The Mg_Si–Si_C center in 4H-SiC (4H polytype, charge -1, spin 1/2, on the quasi-cubic site of C and the quasi-cubic site of Si, about C3v symmetry, nucleus: Si with 3 Si at 2.17 Å and 1 Mg at 2.40 Å, part of the defect and with the most spin) was studied in PBEsol on HSE06 geometries (remark: the isotropic part lacks core polarization), where its isotropic hyperfine constant a(²⁹Si) equals -253 MHz and its A_dip(²⁹Si) (A∥ = A_iso + 2A_dip) equals -52.6 MHz.